Simulation summary

crystal	space group	system	functional	remark	result	experiment
tetragonal Ti3AuAl2	P4/mmm, no. 123	neutral hydrogen at an interstitial site (H_i), 24-atom cell	r2SCAN meta-GGA	-	density of states within about 0.4 eV of the Fermi level 0.790 states/eV per atom	-
cubic BeZn3Se4	P-43m, no. 215	copper atom occupying a zinc lattice site (Cu_Zn), 1 in 12	HSE06 hybrid DFT	-	theoretical widest gap near the Fermi level 2.580 eV; theoretical gap between filled and empty levels 0.000 eV	-
monoclinic Pd3PtNi6	Pm, no. 6	-	HSE06 hybrid DFT	-	theoretical band gap 0.0 eV	-
tetragonal SrLaRu2Si2	P4mm, no. 99	neutral lanthanum vacancy (V_La), 24-atom cell, from the pure elements	rSCAN	doubtful: it includes the strain energy of another functional's geometry	formation energy 2.7 eV	-
Sr2MnGaO5	Ima2	neutral Mn vacancy, 36-atom cell	r2SCAN meta-GGA	-	density of states within about 0.4 eV of the Fermi level 0.101 states/eV per atom; spin polarisation near the Fermi level 96.07 %; net spin moment of the cell 9 μB; largest spin moment on one atom 2.639 μB	-
Pb2CdS3	Immm	(100) surface, 8.0 Å film	WC	doubtful: it includes the strain energy of another functional's geometry	surface energy 0.5 J/m²	-
orthorhombic TaPtSi	Pnma, no. 62	-	optPBE-vdW	doubtful: it includes the strain energy of another functional's geometry	formation energy -0.6 eV per atom	-
tetragonal Rb2PdH4 (100)	P42/mnm, no. 136	5.8 Å film	HISS	-	theoretical band gap 4.6 eV	-
monoclinic Cs3BAs2 (110)	C2/c, no. 15	20.2 Å film	HSE06 hybrid DFT	-	theoretical band gap 1.7 eV	bulk Cs3BAs2 (monoclinic): band gap 1.8 eV (single crystal)
hexagonal Zr3CoRuSn3	P-62c, no. 190	-	PET-OMat-S (machine-learned potential)	-	formation energy -0.5 eV per atom	-
tetragonal Pd3AgS4	P42/m, no. 84	-	HSE06 hybrid DFT	-	theoretical gap between filled and empty levels 0.000 eV	-
CsCl-type VRu	-	iron atom occupying a vanadium lattice site (Fe_V), 1 in 16	DFT (PBEsol)	-	substitution energy 0.2 eV	-